clean W(110) surface, reaction BuSH → C4H9* + S* + H* (in which further bonds part too; BuSH = butanethiol), surface cell area 1.13 nm², p = 10 Pa
functional: transition-state theory on r²SCAN+rVV10
remark: this method missed its lab check on sticking probabilities; a lower path may exist; other bonds change too; with estimated vibrations
log10 of the net rate per site in s⁻¹, ignoring competing reactions (150 °C): 3.2
log10 of the net rate per site in s⁻¹, ignoring competing reactions (250 °C): 4.3
log10 of the net rate per site in s⁻¹, ignoring competing reactions (350 °C): 4.3
log10 of the net rate per site in s⁻¹, ignoring competing reactions (450 °C): 4.3

bare Si(001) slab with the (2×1) reconstruction, band of the Ge-Si stretch of SiH2 bonded to C and Ge (one mode per cell) at the reacting site after the step SiH3CH3(g) → SiH2CH3* + H* (at neighbouring atoms of two dimers in one row (bare Si and bare Ge)), cell area 2.4 nm²
functional: r²SCAN+rVV10
remark: the product may have lower forms
harmonic wavenumber: 349 cm-1
harmonic wavenumber with D in place of H: 335 cm-1

dissociative ionization of gaseous BH(OH₂) by electron impact to give BH + H₂O⁺ + 2 e⁻
functional: r²SCAN-D4//ωB97X-D3(BJ)
remark: not checked against measurements; a structure keeps a stray imaginary mode; the neutral has a lower form
thermochemical threshold energy at 0 K: 12.89 eV

hydroxylated m-ZrO₂(1̄11) with 4.5 bridging OH/nm², reaction O-H* + Mo(C6H6)2 → O-Mo(C6H6)(C6H6·H)*, 1.33 nm² supercell
functional: HSE06-D3(BJ)//r²SCAN+rVV10
remark: not checked against measurements; a structure isn't fully relaxed
reaction energy (from the separated reactants to the adsorbed products): -0.21 eV

Mo (molybdenum) in #229, hop of a single Nb impurity into an adjacent Mo vacancy, migration path of 2.73 Å, initial-to-final site vector (0.5, 0.5, 0.5) in crystal coordinates
functional: PBEsol + a wind-force scattering model
remark: the same calculation in r2SCAN missed its lab check; its sign is often wrong in transition metals
electron-wind coefficient K, the wind's effective charge times the resistivity (negative if pushed along the electron flow) (current along the jump): 80 μΩ cm

native copper oxide modeled as Cu₂O(100) with 5.6 bridging OH nm⁻², reaction O-H* + Ru(tmm)(CO)3 → O-Ru(CO)3(tmm·H)* (Ru(tmm)(CO)3 = tricarbonyl(trimethylenemethane)ruthenium), surface cell area 1.43 nm², p = 10 Pa
functional: transition-state theory on r²SCAN+rVV10
remark: this method missed its lab check on sticking probabilities; the product can fall back, so it assumes a further step that takes 1 s; with estimated vibrations
log10 of the net rate per site in s⁻¹, ignoring competing reactions (150 °C): -7.2
log10 of the net rate per site in s⁻¹, ignoring competing reactions (250 °C): -8.5
log10 of the net rate per site in s⁻¹, ignoring competing reactions (350 °C): -9.3
log10 of the net rate per site in s⁻¹, ignoring competing reactions (450 °C): -9.9

one arsenic atom incorporated on the titanium sublattice of C54-type TiSi₂ at 1.0 Å below the silicon-terminated (111) face, shortest axis a, longest axis c, arsenic relaxes out of the lattice site
functional: r²SCAN+rVV10 on rescaled rev-vdW-DF2 geometries
remark: the same calculation in rev-vdW-DF2 missed its lab check on pure metals; the clean surface is partly reconstructed
substitution energy (As taken from gaseous AsH3 minus 3/2 H2, Ti returned to solid Ti): 1.47 eV
segregation energy (from the like site 4.7 Å deep, negative if this site is favored): -2.62 eV

(101̄4) facet of NiCl₂, ligand transfer Cl* + HI → I* + HCl, which hands I to a top Ni atom (originally bonded to 5 Cl), 1.44 nm² surface cell
functional: r²SCAN+rVV10
zero-point correction to the adsorption energy before reaction: 0.03 eV
zero-point correction to the reaction energy (from the separated reactants to the separated products): 0.02 eV

the aqueous cleavage of the Ge-Si bond of Ge(OSiH3)3-SiH3 (a cluster model of SiGe under its native oxide) by HF2⁻, 3 further explicit waters, etchant at 1 mol/L, associative path
functional: PBE0-D3(BJ)/SMD//B3LYP-D4
remark: this method missed its lab check; the change with temperature is unreliable; B3LYP-D4 and ωB97M-V disagree, so the saddle may be misplaced; ωB97M-V's barriers for Ge and SiGe are far above those from measured etch rates
log10 of the Eyring rate per bond in s⁻¹ (80 °C, 1 mol/L of etchant): -14.2

wurtzite GaN with 4.17% Zn and 2.08% Nb on the cation sublattice, cell relaxed to zero stress, single Ga₄₅Zn₂NbN₄₈ SQS, all units switched together via the layered hexagonal phase
functional: DFT (LDA)
remark: not checked against measurements
switching barrier: 437.2 meV per formula unit
energy of the reversed state relative to the start, with the dopants left in place: 0.7 meV per formula unit
spontaneous polarization (half the charge switched along c): 135.5 μC/cm²

a-InGaZnO₄ cooled at a rate of 3 × 10¹² K/s, In atom (bonded to 6 O; 3.74 Å from the defect) at interstitial H (charge -1; as a hydroxyl; nearest metals Ga at 2.5 Å, Zn at 2.5 Å, In at 2.6 Å, In at 2.6 Å and Zn at 3.3 Å)
functional: HSE06 on r²SCAN geometries
remark: such values missed their lab check, which had only other elements; a learned potential made the glass; it may ionize in a larger cell; metals trap two of the electrons, and in HSE06 such forms are almost never as stable as charge +1
quadrupole coupling C_Q of ¹¹⁵In: 297 MHz

a shorted capacitor of wurtzite AlN (0001) between W(111) electrodes, 8 cation planes thick, bcc W strained to fit the film, abrupt single-domain model
functional: RPBE on r²SCAN+rVV10 geometries
remark: the same calculation in HSE06 missed its lab check
electron barrier (interface that the polarization points away from): 2.36 eV
electron barrier (interface that the polarization points toward): 2.18 eV
hole barrier (interface that the polarization points away from): 1.97 eV
hole barrier (interface that the polarization points toward): 2.16 eV

rhombohedral LaAlO3 in R-3c, H migration by the interstitial mechanism, path: the lowest for long-range travel within one plane, charge -1
functional: DFT (r2SCAN)
remark: rough, as the host's stress is far from linear; a rival form or path lies close; not checked against measurements
migration barrier at a hydrostatic volume change of -1.5%: 1.213 eV
migration barrier at a hydrostatic volume change of +1.5%: 0.986 eV
migration barrier at +2% biaxial strain in the (001) plane: 0.553 eV
migration barrier at -1% strain under uniaxial stress along [100] in the most favourable orientation: 1.116 eV

Zr adatom on free-standing O-doped 1H-MoS₂ monolayer (one upper-face S replaced by O), adsorption from the upper side, relaxed
functional: r²SCAN+rVV10
remark: this method missed its lab check
height above the sheet's mid-plane: 2.29 Å

aqueous-phase hydrolysis of the Si-O linkage by H₃O⁺ in the Si(OH)₃-OSi(OH)₃ cluster representing SiO₂, no further explicit waters, etchant at 1 mol/L, associative path
functional: r²SCAN-D4/SMD//B3LYP-D4
remark: this method missed its lab check; with so few waters the separated reactants lie too high, so the etchant seems too reactive
Gibbs energy barrier at 25 °C (largest rise from the reactants or any minimum reached first): 95.9 kJ/mol
log10 of the Eyring rate per bond in s⁻¹ (25 °C, 1 mol/L of etchant): -4.0

3C-SiC (F-43m) with As on 1.56% of the C sites (7.6×10²⁰ cm⁻³), periodic array of neutral dopants, at the undoped r2SCAN lattice, no spin-orbit coupling
functional: DFT (r2SCAN)
remark: the same calculation in HSE06 missed its lab check; the Fermi level is uncertain
Fermi level above the valence band edge: 2.028 eV

dication [Hg(NH₃)(H₂O)₅]²⁺ in water, singlet state, distorted octahedral geometry
functional: ωB97M-V/SMD//B3LYP-D4 with no outer waters
intrinsic atomic orbital charge on Hg: 1.47 e
intrinsic atomic orbital charge on the ammonia ligand: 0.24 e
mean intrinsic atomic orbital charge per water ligand: 0.06 e
intrinsic atomic orbital charge on the most positive H: 0.440 e

wurtzite GaN doped with 8.33% Gd on the cation sites, (0001) film, εxx = εyy = +2%, single SQS cell (Ga₄₄Gd₄N₄₈), lowest unconstrained switching pathway found, 48 f.u. switched
functional: HSE06 on r²SCAN+rVV10 geometries
remark: not checked against measurements
switching barrier: 84.7 meV per formula unit

amorphous In-Ga-Zn-O (In:Ga:Zn = 2:1:2), O atom (neighbours Zn at 1.91 Å (which has 4 O), Zn at 1.99 Å (3 O), In at 2.10 Å (6 O), Zn at 2.13 Å (5 O); 2.97 Å from the defect) at interstitial H (charge -1; as H on metal; nearest metals Zn at 1.6 Å, Zn at 1.7 Å, Ga at 2.8 Å, Zn at 3.3 Å and Ga at 3.3 Å)
functional: r²SCAN ΔSCF
remark: not checked against measurements; a learned potential made the glass; usually not the lowest form at this charge; without the cell's charged background, about 0.2 eV higher per unit of positive charge
core-level O 1s binding-energy shift (relative to its element's mean in the defect-free film): 0.11 eV

amorphous SiOCN with 11% H (modelled as Si40O40N18C10H14), one CO2 molecule
functional: r²SCAN on r²SCAN+rVV10 geometries
remark: not checked against measurements; the glass is a bond-switching model; for the intact gas, which may also react with the glass
barrier to permeation (highest point of the easiest path through the glass, relative to the free gas, median over 5 cells): 0.97 eV
barrier to diffusion (highest point of the easiest path through the glass, relative to the lowest site, median over 5 cells): 1.21 eV

CN adlayer on Mo/Si-terminated t-MoSi₂(110), surface cell area 1.25 nm²
functional: r²SCAN+rVV10//rev-vdW-DF2
remark: not checked against measurements
mean formation energy per adsorbate (0.8 per nm², against CH4(g), NH3(g) and H2(g)): 2.46 eV
mean formation energy per adsorbate (2.4 per nm², against CH4(g), NH3(g) and H2(g)): 2.75 eV
mean formation energy per adsorbate (5.6 per nm², against CH4(g), NH3(g) and H2(g)): 2.89 eV
mean formation energy per adsorbate (6.4 per nm², against CH4(g), NH3(g) and H2(g)): 2.90 eV

wurtzite AlN with 25% Mg and 12.5% Ta on the cation sublattice, (0001) film, εxx = εyy = -1%, single SQS cell (Al₃₀Mg₁₂Ta₆N₄₈)
functional: r²SCAN+rVV10
effective coordination number of N: 3.8
mean bond length of N: 1.925 Å

native oxide of tungsten, modeled as amorphous WO₃ with 4.1 OH per nm², reaction O-H* + Ru(tmm)(CO)3 → O-Ru(CO)3(tmm·H)* (Ru(tmm)(CO)3 = tricarbonyl(trimethylenemethane)ruthenium) at a full inhibitor layer of trimethoxy(propyl)silane (bound by Si(nPr)(OMe)3 + H* → SiC5H13O2* + CH4O; 2.0 per nm²), less one molecule per cell,, 1.46 nm² supercell
functional: r²SCAN+rVV10
remark: not checked against measurements; one patch of a glass that a learned potential made
reaction energy (from the separated reactants to the adsorbed products): -0.63 eV

Cl-passivated Ge(111), reaction SiH4(g) + Cl* → H* + SiH3Cl(g) (exchange with a surface group; the two bonds swap partners) at a surface Ge atom, 1.25 nm² surface cell
functional: transition-state theory on rev-vdW-DF2//r²SCAN+rVV10
remark: not checked against measurements
log10 of the rate of crossing the barrier in s⁻¹ (from the gas at 1 Torr, per free site, 300 °C): -10.8
log10 of the rate of crossing the barrier in s⁻¹ (from the gas at 1 Torr, per free site, 400 °C): -8.7
log10 of the rate of crossing the barrier in s⁻¹ (from the gas at 1 Torr, per free site, 500 °C): -7.2

gas-phase dissociation InCl(NMe3) → InCl + NMe3
functional: B2GP-PLYP-D3(BJ)//ωB97X-D3(BJ)
remark: not checked against measurements
bond dissociation energy at 0 K: 0.66 eV

WSi₂ (tungsten silicide) in #139, Al-for-Si substitution
functional: DFT-PBEsol
remark: not checked against measurements
formation energy relative to that of Al's most stable site (extreme W-rich limit, where a native defect costs no energy): 0.00 eV
formation energy relative to that of Al's most stable site (extreme Si-rich limit, where a native defect costs no energy): 0.91 eV
formation energy relative to that of Al's most stable site (chemical potentials midway between their two extremes): 0.00 eV

gaseous SiH(OEt)3, name: triethoxysilane
functional: ωB97M-V//ωB97X-D3(BJ)
remark: not checked against measurements
vertical ionization energy: 10.28 eV
adiabatic ionization energy: 9.48 eV

isolated system of one neutral chromium atom and one neutral tin atom, lowest-energy state found, classical scattering from the repulsive branch, as a function of c.m. collision energy
functional: scalar-relativistic ωB97M-V
remark: not checked against measurements
momentum-transfer cross section (at 100 eV): 4.56 Å²
momentum-transfer cross section (at 300 eV): 2.76 Å²
momentum-transfer cross section (at 1000 eV): 1.44 Å²
momentum-transfer cross section (at 3000 eV): 0.758 Å²

Q³ α-cristobalite SiO₂(101) surface (4.9 SiOH nm⁻²), band of the bend of OH bonded to Si (2 modes per cell) at the reacting site after the step O-MoCl4* + H2O → O-MoCl3(OH)* + HCl (earlier: MoCl5 binds at O-H and loses Cl as HCl), cell area 1.6 nm²
functional: DFT-PBEsol
remark: such values missed their lab check in r2SCAN+rVV10; the product may have lower forms
harmonic wavenumber (intensity-weighted mean): 1000 cm-1

amorphous HfO2 with 6.7 OH per nm², surface O atom (bonded to 2 H and Hf; donating 2 H bonds to O; 1.4 Å below the adsorbate-free surface's top heavy atom) beside intact adsorbed CF3COOH, coverage 0.84 per nm²
functional: r²SCAN+rVV10
remark: one small patch, and a learned potential made the glass; at best metastable, as a reacted form is lower; a bond of the surface opens
shortest bond length O-H: 1.00 Å
longest bond length O-H: 1.01 Å
bond length O-Hf: 2.14 Å
shortest hydrogen-bond length from H to its acceptor (donated to O): 1.61 Å

O vacancy near the interface of La-doped HfO2/SiO2 on Si(001), 0.2 Å into the amorphous HfO2 from interface 2, the first interface of SiO2 with HfO2
functional: TASK
remark: one site in one model; a metastable level in HSE06; the same calculation in HSE06 missed its lab check
transition level above valence band of Si (+1/0): 0.46 eV

solid Cu(C9H15N2)2 (C9H15N2 has SMILES CCN=C(C)C=C1CCC[N-]1), molecular crystal, space group C2/c, 2 formula units per primitive cell
functional: r²SCAN+rVV10//rev-vdW-DF2
remark: the same calculation in rev-vdW-DF2 missed its lab check on differences between like compounds
static sublimation energy (no vibrations): 143.2 kJ/mol
sublimation enthalpy at 298 K: 139.5 kJ/mol